Calculated properties

According to r2SCAN+rVV10, the reaction Si3H8(g) → SiH(SiH3)2* + H* (dissociative adsorption) at the two atoms of one dimer (bare Ge and bare Ge) on otherwise H-covered Ge(001)-2×1 (2.56 nm² cell) (remark: this method missed its lab check on barriers) has an activation barrier (from the adsorbed state) of 0.51 eV, a transition-state energy (relative to the separated reactants) of -0.08 eV, a reverse barrier of 1.93 eV and an overall barrier (largest rise from any state to a later one) of 0.51 eV.

According to optB88-vdW//rev-vdW-DF2, *AlClI₂ → *AlI₂ + *Cl on theta-CuAl₂(001) (Al-terminated) (remark: this method puts whole depositions too far uphill) has a reaction energy (each species adsorbed separately) of -0.05 eV.

According to rev-vdW-DF2, the elementary step Al(CH₃)₂F* + * → Al(CH₃)F* + CH₃* on Al-terminated RuAl(100) (remark: this method missed its lab check; the saddle has no imaginary mode on a rigid slab) has an activation barrier from the adsorbed reactant of 0.70 eV and an energy of the transition state relative to the gas-phase reactant of -1.21 eV.

According to HSE06 on r2SCAN geometries, the P-4m2 phase of Si₃Ge in which tin substitutes for 4.17% of the silicon atoms (1.5×10²¹ dopants per cm³) (ordered alloy, periodic array of neutral dopants, site beside 2 Si and 2 Ge, at the undoped r2SCAN lattice, site symmetry mm2, no spin-orbit coupling) (remark: not checked against measurements; another form is close in energy, and other methods may prefer it) has a shift of the valence band edge on doping (aligned at the host's cores) of 0.066 eV, a spectral weight kept by the valence band edge of 96 %, a share of the valence band edge on Sn of 6.9 %, a shift of the conduction band edge on doping (aligned at the host's cores) of -0.008 eV, a spectral weight kept by the conduction band edge of 98 % and a share of the conduction band edge on Sn of 3.2 %.

According to r2SCAN + spin-orbit coupling + Boltzmann transport with a constant mean free path, Lu2Ir3Si5 (space group Ibam) (r2SCAN structure, axes c < a < b) (remark: the same calculation in r2SCAN missed its lab check) has an apparent carrier density from the size of the mean Hall coefficient at 295 K of 1.04 ×10²² cm⁻³ and a Hall mobility at 295 K per nm of mean free path of 1.69 cm²/(V s).

According to r²SCAN, an O atom (neighbours Ga at 1.82 Å (which has 4 O), In at 2.08 Å (5 O), In at 2.18 Å (5 O)) in low-density amorphous structure of InGaZnO₄ at 4.75 grams per cubic centimetre (quenched, defect-free, sample ID 1) (remark: not checked against measurements; a learned potential made the glass) has an initial-state O 1s binding-energy shift (relative to its element's mean in the defect-free film) of 0.18 eV.

At the r2SCAN+rVV10 level, an O atom (bonded to 2 O, and to Ir of the surface) of intact adsorbed O3 on bare Ir(111) surface (areal coverage of 0.98 per square nanometer) (remark: at best metastable, as a reacted form is lower) shows a bond length O-O of 1.45 Å, a bond length O-Ir (to the surface) of 2.32 Å and a height above the adsorbate-free surface's top heavy atom of 2.1 Å.

At the optB88-vdW//rev-vdW-DF2 level, CH₃CH₂CH₂C(ads) → CH₃CH₂CHC(ads) + H(ads) on the Ru(10-15) surface (remark: not checked against measurements) shows a reaction energy (each species adsorbed separately) of -0.31 eV.